First-principles data

We ran GGA-PBEsol on Ta (space group Fm-3m) and found that its density of states within about 0.2 eV of the Fermi level is 1.203 states/eV per atom and its mean Fermi velocity is 5.704 10⁵ m/s.
We ran revTPSS on InVSi$_2$S$_2$ (space group P4mm, #99) (remark: doubtful: it includes the strain energy of another functional's geometry) and found that its formation energy is -0.22 eV/atom.